When a cubic ZrN(100)/hexagonal Zr(0001) junction is calculated with r²SCAN+rVV10, the work of separation is 2.95 J/m², the shortest distance across is 2.32 Å and the contact potential is -2.25 eV.

When a cubic BaSe(100)/tetragonal Sr₄P₂O(001) junction, fit 2 is calculated with r²SCAN+rVV10, the work of separation is 0.464 J/m², the shortest distance across is 3.07 Å and the interface dipole is -0.118 eV.

We ran r²SCAN+rVV10 on a hexagonal WB₂(0001)/4H SiC(101̄0) junction, fit 3 (remark: this method failed a lab check: work of separation) and found that its work of separation is 4.27 J/m².

When a cubic ZrN(100)/orthorhombic NbB(010) junction is calculated with r²SCAN+rVV10, the work of separation is 5.59 J/m², the shortest distance across is 2.21 Å and the contact potential is -1.94 eV.

We ran r²SCAN+rVV10 on a hexagonal CuAlO₂(101̄0)/rhombohedral Bi₂GeTe₄(0001) junction and found that its work of separation is 0.380 J/m², its shortest distance across is 2.73 Å and its interface dipole is -0.00305 eV.

When a cubic HfRu(100)/cubic BaSnO₃(100) junction, fit 2 is calculated with r²SCAN+rVV10 (remark: this method failed a lab check: work of separation), the work of separation is 4.15 J/m².

We ran r²SCAN+rVV10 on Pnma YScO3(001) on Amm2 BaTiO3(010) and found that its work of separation is 2.75 J/m², its shortest distance across is 2.04 Å and its interface dipole is 0.269 eV.

When a β-PbF₂(111)/cubic Ge(111) junction is calculated with r²SCAN+rVV10, the work of separation is 0.492 J/m², the shortest distance across is 3.25 Å and the interface dipole is 0.278 eV.